## tetragonal Y3Pd2 (100) [P4/mbm], 7.7 Å thick film
DFT (PBEsol) results
density of states within about 0.2 eV of the Fermi level: 1.169 states/eV per atom

## orthorhombic CoSi [Pnma]
r2SCAN+rVV10 results
density of states within about 0.2 eV of the Fermi level: 0.249 states/eV per atom
spin polarisation near the Fermi level: -0.11 %
largest spin moment on one atom: 0.546 μB